1. Ni₂N (P4/mmm, #123): DFT-r2SCAN net magnetic moment μ 0.00 μB per atom